Computed values

With Meep, on r²SCAN, we obtain for LiCaSn in No. 187 a wire-grid PER at 193 nm of 6.5 dB and a transmission of the wire grid at 193 nm of 23 %.

With r²SCAN+rVV10, we obtain for CsNd₃Se₄ in No. 194 a width of the transparency window above the lowest plasmon of 0.83 eV, a width of the photon-energy range with indefinite permittivity of 0.63 eV, a CIELAB chroma of 30, a L* of 38, a CIELAB red–green component of 27 and a yellowness (b*) of -12.

With r²SCAN, we obtain for K₃Au₃Sb₂ in No. 166 a compression modulus of 22 GPa.

With AMSET (on HSE06's bands), we obtain for zinc blende GaP in No. 216 an electron mobility in the photodiode of 401.5 cm2/V·s and a mobility μp of holes in the photodiode material of 264.2 cm2/V·s.

With r²SCAN, we obtain for Tl₂Pt₃SnS₆ in No. 164 a static k value of 16.

With r²SCAN, we obtain for a ZrCuSiAs-type LaMnAsO(102) slab a VBM depth below vacuum of 3.6 eV.

Calculations on CaSc₂Te₄ in No. 12 (temperature: 300, bands: hse06, carriers: holes, doping: 19) with AMSET without the carriers' screening of phonons (r²SCAN's bands fitted to HSE06's, with spin-orbit coupling) yield a μp at room temperature from AMSET of 135 cm2/V·s, a second-best-axis μp at room temperature computed with AMSET of 162 cm2/V·s, a Fröhlich scattering fraction for holes in the impurity-free crystal at room temperature of 98 %, a Fröhlich scattering rate for holes in the pristine material at room temperature of 47.4 per ps, a μh (p = 10¹⁹ cm⁻³, 300 K, AMSET) of 84 cm2/V·s and a p-type conductivity at p = 10¹⁹ cm⁻³ and 300 K (AMSET) of 134 S/cm.

With Boltzmann equation in the hybrid HSE06, we obtain for MgHfN₂ in No. 141 a wave-like tunneling fraction of κL at room temperature from the Boltzmann transport equation with HSE06 of 1.96 %, a ratio of largest to smallest principal lattice thermal conductivity at room temperature from the phonon Boltzmann equation at the HSE06 level of 1.16, a HSE06 Boltzmann-transport lattice thermal conductivity κl along the poorest-conducting direction at room temperature of 13.86 W/m-K, an average phonon linewidth-to-frequency ratio at room temperature from the Boltzmann transport equation with HSE06 of 1.59 % and a HSE06 lattice thermal conductivity κ_lat at room temperature, averaged over x, y and z of 15.3 W/m-K.

Calculations on SnTe5 in P2/m with HSE06 yield a D_calc of 6.46 g cm⁻³ and an energy relative to the most stable decomposition products of 78 meV/atom.

With r²SCAN, we obtain for La₂Y₂O in No. 123 an Ep,mid/Ep,max of the three principal plasma energies of 1, a total solar absorptance of a smooth, flat surface of 36 %, a T_vis (daylight, 200 nm thick film) of 0.00 %, a plasmonic figure of merit −ε′/ε″ at 555 nm of 0.63, a reflectivity R(λ = 555 nm) of 63 % and a variation of reflectance R with polarisation at 555 nm of 3 points.

Calculations on the (151) surface of PrSn2 in Cmmm with r²SCAN yield a workfunction of 3.7 eV.

With r²SCAN, with independent particles, we obtain for Dy₃Pd₂Ge₃ in No. 63 a thin-film extinction coefficient (k) at λ = 365 nm of 2.07 and an optical constant n of the film at a wavelength of 365 nm of 2.59.